{"compound": "a C dangling bond (backed by three Si, a C adatom over a second-layer C) with added Cl near the interface of SiO2 on the polar faces of 4H-SiC", "system": "0.4 Å into the amorphous SiO2 from interface 1, the Si face, (0001), of 4H-SiC against SiO2", "method": "HISS", "remark": "one site in one model; the site was built around H, so may be tight; a lower structure may be missing; not checked against measurements", "detachment energy of chlorine as a free atom, with the charge state staying at 0 [eV]": 2.85, "Cl removal energy referenced to the free atom at E_F = (E_c + E_v)/2 of 4H-SiC (positive if bound) [eV]": 1.85, "energy released on binding a free Cl atom with the Fermi level at the bottom of the 4H-SiC conduction band [eV]": 2.85}
{"compound": "O-deficient site (V_O) with added Cl close to the a-Al2O3/a-SiO2 interface", "system": "0.6 angstroms inside the Al2O3 (amorphous) from interface 1", "method": "HISS", "remark": "one site in one model; a lower structure may be missing; not checked against measurements", "detachment energy of chlorine as a free atom when the Fermi level lies at the valence band edge of amorphous Al2O3 [eV]": 0.27, "binding energy of Cl relative to a free Cl atom (positive if bound), Fermi level at midgap of amorphous Al2O3 [eV]": 3.52}
{"compound": "Si dangling bond with three C neighbors and an added Cl atom near the 4H-SiC(0001)/Al2O3 interface", "system": "0.9 Å deep in 4H-SiC, interface 1, Si-face (0001) 4H-SiC/Al2O3", "method": "r2SCAN", "remark": "one site in one model; the site was built around H, so may be tight; a lower structure may be missing; the passivant also bonds to other atoms; not checked against measurements", "detachment energy of chlorine as a free atom, with the charge state staying at 0 [eV]": 4.41, "binding energy with respect to free atomic chlorine (positive when bound) for E_F at the valence band edge of 4H-SiC [eV]": 3.29, "Cl removal energy referenced to the free atom at E_F = (E_c + E_v)/2 of 4H-SiC (positive if bound) [eV]": 4.41, "energy released on binding a free Cl atom with the Fermi level at the bottom of the 4H-SiC conduction band [eV]": 3.95}
{"compound": "O vacancy with added Cl near the interface of orthorhombic HfO2(100) on amorphous SiO2", "system": "orthorhombic HfO2 side, distance to interface 1 = 0.3 Å", "method": "HSE06", "remark": "one site in one model; includes a wider rearrangement of the stack; not checked against measurements", "detachment energy of chlorine as a free atom, with the charge state staying at +2 [eV]": -0.03, "detachment energy of chlorine as a free atom, with the charge state staying at +1 [eV]": 3.94, "detachment energy of chlorine as a free atom, with the charge state staying at 0 [eV]": 1.60, "detachment energy of chlorine as a free atom, with the charge state staying at -1 [eV]": 3.05, "binding energy (positive if bound) relative to a free Cl atom (Fermi level at mid-gap of orthorhombic HfO2) [eV]": 2.28, "binding energy (positive if bound) relative to a free Cl atom (Fermi level at the CBM of orthorhombic HfO2) [eV]": 2.15}